First-principles data

[SG4] chalcopyrite zinc silicon phosphide, Cl atom occupying a P lattice site, 1 in every 16 substituted: substitution energy = 1.44 eV